DFT results

Formula; Symmetry; Case; Theory; Result
Ge2Mo2O7; C2/m; -; r²SCAN+DMFT on the frontier bands at 600 K, paramagnetic; long-lived μ_loc (DMFT, frontier bands) 3 Bohr magnetons
tetragonal potassium azide; I4/mcm, tetragonal; -; DD-RSH-CAM; calculated excess of the smallest direct bandgap over the fundamental bandgap at the DD-RSH-CAM level 0.00 eV
SrP; P-62m, hexagonal; -; r²SCAN; magnetic moment 0.00 Bohr magnetons per atom
CoGa3; P42/mnm, tetragonal; temperature: 300, doping: 20; r²SCAN; "Fermi surface complexity factor at 300 K for an electron concentration of 10²⁰ cm⁻³ 4.5; complexity factor (p-type, 10²⁰ carriers/cm³, 300 K) 2.4; dual-sign Seebeck coefficient at 300 K 0.0 uV/K"
ReMnRh6; P4/mmm; -; r²SCAN; "max. atomic moment 3.87 Bohr magnetons; volume magnetization μ0M 0.00 T; magnitude of the spin polarisation of the Fermi-level density of states 0.00 %; magnetic energy difference ΔE = E_other − EFM (lowest-energy other order) -11 meV per magnetic atom"
BaCu2Te2; Pnma, orthorhombic; -; r²SCAN+rVV10; bulk modulus B0 55 GPa
Fe4CoAl; P4/mmm, tetragonal; (103) face; r²SCAN; γ_surf 2.31 J m⁻²
Magnéli phase V5O9; P-1, triclinic; -; HSE; "HSE06 bulk modulus 193 GPa; shear modulus calculated with the HSE06 hybrid functional 95 GPa; E (HSE06) 246 GPa"
Mg3O(OH)4; P-3m1, trigonal; -; HSE; calculated smallest valence-to-conduction band separation at the same k-point 5.84 eV
Ba3Fe2Ga2Al2O12; P21; -; r²SCAN+U; atomic volume 15.7 Å3/atom
V3Al2C; P4132; -; PBEsol+DMFT at 600 K with a fixed double counting, paramagnetic; "charge gap of the paramagnetic DMFT solution 0.0 eV; mass enhancement m*/m from DFT+DMFT 1.20; γ per formula unit (DMFT) 8.7 mJ/(mol K²); largest instantaneous local magnetic moment along one axis from DMFT 1.81 Bohr magnetons; largest persistent on-site moment along one axis in the paramagnetic DMFT solution 0.10 Bohr magnetons"
CaZn2P2; P-3m1, trigonal; -; HSE; calculated smallest valence-to-conduction band separation at the same k-point 1.94 eV
P4S10; P-1; (21-1) surface; r²SCAN+D4; γ_surf 0.11 J m⁻²
SrCaMgP2; Cmc21, orthorhombic; -; diffusion Monte Carlo on cohesion (with LDA's fixed nodes, against r²SCAN); change in cohesive energy on going from DFT to diffusion QMC -0.17 eV atom⁻¹
Sc4Ir3; R-3, rhombohedral; (10-11) face; r²SCAN; γ_surf 1.58 J m⁻²
Mo6Ni6C; Fd-3m, cubic; -; r²SCAN+DMFT at 600 K with a fixed double counting, paramagnetic; "charge gap of the paramagnetic DMFT solution 0.0 eV; mass enhancement m*/m from DFT+DMFT 1.25; γ per formula unit (DMFT) 33.2 mJ/(mol K²); DMFT instantaneous local magnetic moment 1.752 Bohr magnetons; long-time local moment from DMFT 0.11 Bohr magnetons"
LiC5H3O4N2·H2O; P1; -; r²SCAN; magnetic moment 0.00 Bohr magnetons per atom
Ca2NbO4; Pbam, orthorhombic; -; r²SCAN; "elastic shear modulus 62 GPa; modulus of elasticity 160 GPa"
NdRhIn2; Cmcm, orthorhombic; (170) face; GGA-PBEsol; γ_surf 1.07 J m⁻²
RbLiP2O6; Fdd2; -; r²SCAN; E_f -2.46 eV atom⁻¹
CuHgSe2; I-42d; -; r²SCAN; magnetic moment 0.00 Bohr magnetons per atom
BaSrO2; R-3m, rhombohedral; -; derived from diffusion Monte Carlo on cohesion (with LDA's fixed nodes) and from the RPA on formation and cohesion (on r²SCAN's orbitals); RPA underestimation of the cohesive energy 0.20 eV atom⁻¹
SnV2O6; P-31m; -; r²SCAN; magnetic moment 0.22 Bohr magnetons per atom
Co8GeSi2; Immm, orthorhombic; -; r²SCAN; "elastic shear modulus 70 GPa; modulus of elasticity 188 GPa"